First-principles data

LiCoSO4F (space group P-1), manganese-for-cobalt substitution (site 1 of 2), 1/4 substitution by r2SCAN+rVV10 → total magnetization of the cell 14 μ_B, largest atomic spin magnetic moment 4.351 μ_B
delafossite AgInO2, zinc-for-indium substitution, 1/7 substitution by HSE06 (remark: doubtful) → total magnetization of the cell 0.996 μ_B
SrAuO2 (space group C2/m), nitrogen-for-oxygen substitution (4-fold site), 1/12 substitution by PBEsol → total magnetization of the cell 1 μ_B, largest atomic spin magnetic moment 0.493 μ_B
chalcopyrite MgSiAs2 (space group I-42d), Pt substituting for Si, 1 in 16 by DD-RSH-CAM → total magnetization of the cell 2 μ_B, largest atomic spin magnetic moment 0.433 μ_B